{"compound": "IrAsTe", "space_group": "No. 198", "method": "DD-r²SCANH with spin-orbit coupling", "excess of the least direct gap over the band gap by DD-r2SCANH [eV]": 0.54}
{"compound": "BaCu2SnS4", "space_group": "P3121", "method": "DD-r²SCANH with spin-orbit coupling", "excess of the least direct gap over the band gap by DD-r2SCANH [eV]": 0.01}
{"compound": "GaOF", "space_group": "No. 92", "method": "DD-r²SCANH with spin-orbit coupling", "excess of the least direct gap over the band gap by DD-r2SCANH [eV]": 0.00}
{"compound": "Bi2OF4", "space_group": "C2/c", "method": "DD-r²SCANH with spin-orbit coupling", "excess of the least direct gap over the band gap by DD-r2SCANH [eV]": 0.05}
{"compound": "Ba4Au7ScF32", "space_group": "P1", "method": "DD-r²SCANH with spin-orbit coupling", "excess of the least direct gap over the band gap by DD-r2SCANH [eV]": 0.02}
{"compound": "Rb2ZnSnS4", "space_group": "No. 82", "method": "DD-r²SCANH with spin-orbit coupling", "excess of the least direct gap over the band gap by DD-r2SCANH [eV]": 0.00}
{"compound": "Na3Ca2BiO6", "space_group": "No. 70", "method": "DD-r²SCANH with spin-orbit coupling", "excess of the least direct gap over the band gap by DD-r2SCANH [eV]": 0.00}
{"compound": "GeAs2Se4", "space_group": "No. 166", "method": "DD-r²SCANH with spin-orbit coupling", "excess of the least direct gap over the band gap by DD-r2SCANH [eV]": 0.03}